Simulation summary

Cu3Ta (No. 123), on the lattice of FeCu3
functional: PBEsol+SOC
DOS within ~0.4 eV of E_F: 1.247 states/eV per atom

CSi3 (No. 164)
functional: PET-OMAD-S (machine-learned potential)
lowest zone-center optical phonon frequency (negative if imaginary): 98.51 1/cm

Zr2As (No. 139), at 16 GPa
functional: HSE06
mean atomic volume: 17.7 Å³/atom

GaSbTeO6 (No. 149)
functional: LDA
remark: doubtful: it relaxed to a cell whose proportions differ from the given one's by over 8%
reciprocal of the direction-averaged inverse hole effective mass: 0.674 m_e
shear modulus (VRH average): 27.48 GPa
E_VRH: 72.13 GPa
C11: 202.0 GPa
C12: 112.8 GPa

HgMg2BN3 (No. 194)
functional: GGA-PBEsol
remark: doubtful: the cell is unstable against strain in DFT
C11: 105.5 GPa
C12: 155.6 GPa
C13: 42.20 GPa
C33: 230.9 GPa
C44: 15.20 GPa

AuPd2NbMg2 (No. 139)
functional: GGA-PBEsol
formation energy: -0.51 eV per atom

Ta2Pd (I4/mcm)
functional: EAM (force field)
Debye temperature derived from elastic moduli: 262.1 K

Pb2SrSiCl2 (No. 12)
functional: HISS
mean atomic volume: 32.5 Å³/atom